Calculated properties

Task: estimate the DFT (PBEsol) result for ReK2RbO4 (I-4).
Answer: volume per atom 19.2 Å3/atom

Task: estimate the WC result for SrLa2SnO6 (R-3).
Answer: volume per atom 15.7 Å3/atom

Task: estimate the DFT (PBEsol) result for ScNbS4 (P2/c).
Answer: volume per atom 19.4 Å3/atom

Q: What does r2SCAN meta-GGA give for AgPt2Ta (I4/mmm)?
A: The volume per atom is 15.9 Å3/atom.